Calculated properties

Task: estimate the r²SCAN with HSE06's shift result for melt-quenched amorphous Si-B-Sr-O (cation ratio Si:B:Sr = 88:6:6) (remark: a learned potential made the glass).
Answer: theoretical Tauc gap 7.261 eV and refractive index at 633 nm 1.483

Task: estimate the r²SCAN with HSE06's shift result for (Al<sub>2</sub>O<sub>3</sub>)<sub>0.318</sub>(P<sub>2</sub>O<sub>5</sub>)<sub>0.197</sub>(SiO<sub>2</sub>)<sub>0.348</sub>(TiO<sub>2</sub>)<sub>0.136</sub> glass (remark: a learned potential made the glass).
Answer: theoretical Tauc gap 4.657 eV and refractive index at 633 nm 1.566

Task: estimate the r²SCAN with HSE06's shift result for melt-quenched amorphous silicon aluminum calcium oxide (Si0.68Al0.23Ca0.09O1.795) (remark: a learned potential made the glass).
Answer: theoretical Tauc gap 6.864 eV and refractive index at 633 nm 1.540

Task: estimate the r²SCAN with HSE06's shift result for melt-quenched amorphous germanium niobium oxide (Ge0.54Nb0.46O2.23) (remark: a learned potential made the glass).
Answer: theoretical Tauc gap 4.574 eV and refractive index at 633 nm 1.808

Task: estimate the r²SCAN with HSE06's shift result for amorphous Sn80Si20 oxide (remark: a learned potential made the glass).
Answer: theoretical Tauc gap 2.678 eV and refractive index at 633 nm 1.950

Q: What does r²SCAN with HSE06's shift give for melt-quenched amorphous Ge-Te-As (34 at.% Te and 32 at.% As, balance Ge) (remark: a learned potential made the glass; this method failed a lab check: Tauc gap, between like materials)?
A: The theoretical Tauc gap is 0.561 eV.

Task: estimate the r²SCAN with HSE06's shift result for melt-quenched amorphous Te-Sb-P (27 at.% Sb and 7 at.% P, balance Te) (remark: a learned potential made the glass; this method failed a lab check: Tauc gap, between like materials).
Answer: theoretical Tauc gap 0.602 eV

Q: What does r²SCAN with HSE06's shift give for amorphous Si66Zn23Ca11 oxide (remark: a learned potential made the glass)?
A: The theoretical Tauc gap is 5.149 eV and the refractive index at 633 nm is 1.576.

Q: What does r²SCAN with HSE06's shift give for melt-quenched amorphous Se-Ge-In (28 at.% Ge and 18 at.% In, balance Se) (remark: a learned potential made the glass; this method failed a lab check: Tauc gap, between like materials)?
A: The theoretical Tauc gap is 0.750 eV.

Q: What does r²SCAN with HSE06's shift give for melt-quenched amorphous silicon magnesium oxide (Si0.69Mg0.31O1.69) (remark: a learned potential made the glass)?
A: The theoretical Tauc gap is 6.113 eV and the refractive index at 633 nm is 1.530.

Task: estimate the r²SCAN with HSE06's shift result for amorphous Zr63Hf25Ba12 oxide (remark: a learned potential made the glass).
Answer: theoretical Tauc gap 5.173 eV and refractive index at 633 nm 2.099

Q: What does r²SCAN with HSE06's shift give for amorphous Si63B37 oxynitride with 12% N (remark: a learned potential made the glass)?
A: The theoretical Tauc gap is 6.529 eV and the refractive index at 633 nm is 1.513.

Q: What does r²SCAN with HSE06's shift give for melt-quenched amorphous Hf27.5Si7.3O56N9.1 (remark: a learned potential made the glass)?
A: The theoretical Tauc gap is 4.499 eV and the refractive index at 633 nm is 2.086.

Q: What does r²SCAN with HSE06's shift give for melt-quenched amorphous silicon boron aluminum oxide (Si0.55B0.4Al0.05O1.775) (remark: a learned potential made the glass)?
A: The theoretical Tauc gap is 8.001 eV and the refractive index at 633 nm is 1.465.

Task: estimate the r²SCAN with HSE06's shift result for melt-quenched amorphous Si25.1Mg18.2O33.5N23.3 (remark: a learned potential made the glass).
Answer: theoretical Tauc gap 4.941 eV and refractive index at 633 nm 1.782

Task: estimate the r²SCAN with HSE06's shift result for melt-quenched amorphous Si35Al5.2O23.3N36.4 (remark: a learned potential made the glass).
Answer: theoretical Tauc gap 5.072 eV and refractive index at 633 nm 1.857

Task: estimate the r²SCAN with HSE06's shift result for melt-quenched amorphous (Zr0.74Si0.26)O2 (remark: a learned potential made the glass).
Answer: theoretical Tauc gap 5.299 eV and refractive index at 633 nm 2.006

Q: What does r²SCAN with HSE06's shift give for amorphous Hf72Ti28 oxide (remark: a learned potential made the glass)?
A: The theoretical Tauc gap is 4.210 eV and the refractive index at 633 nm is 2.191.

Q: What does r²SCAN with HSE06's shift give for amorphous Ge43Se38Te19 (remark: a learned potential made the glass; this method failed a lab check: Tauc gap, between like materials)?
A: The theoretical Tauc gap is 0.904 eV.

Task: estimate the r²SCAN with HSE06's shift result for amorphous Sb56Te29Se15 (remark: a learned potential made the glass; this method failed a lab check: Tauc gap, between like materials).
Answer: theoretical Tauc gap 0.533 eV

Task: estimate the r²SCAN with HSE06's shift result for amorphous Hf57W38La5 oxide (remark: a learned potential made the glass).
Answer: theoretical Tauc gap 4.263 eV and refractive index at 633 nm 2.028

Q: What does r²SCAN with HSE06's shift give for melt-quenched amorphous aluminum silicon zirconium oxide (Al0.57Si0.37Zr0.06O1.715) (remark: a learned potential made the glass)?
A: The theoretical Tauc gap is 5.718 eV and the refractive index at 633 nm is 1.624.

Task: estimate the r²SCAN with HSE06's shift result for melt-quenched amorphous Sb-Te-Ge-As (31 at.% Te, 24 at.% Ge and 11 at.% As, balance Sb) (remark: a learned potential made the glass; this method failed a lab check: Tauc gap, between like materials).
Answer: theoretical Tauc gap 0.294 eV

Q: What does r²SCAN with HSE06's shift give for melt-quenched amorphous Si33.1Mg9.3O21.9N35.7 (remark: a learned potential made the glass)?
A: The theoretical Tauc gap is 5.017 eV and the refractive index at 633 nm is 1.850.